At the r2SCAN+rVV10 level, a free-standing (011) film of 8 cation layers cut from polar orthorhombic (Pca21) Hf0.5Zr0.5O2 (polar axis c, Hf and Zr in alternate planes, with 3 H2O taken up on each face per 37 Å² cell) (remark: not checked against measurements) shows a polar displacement at the film centre normalised to bulk, projected on the bulk polarisation direction of 67 %, a mid-film cation–anion polar displacement (in-plane magnitude) of 0.205 Å and a polar displacement of cations relative to anions at the film center, toward the positive surface of 0.071 Å.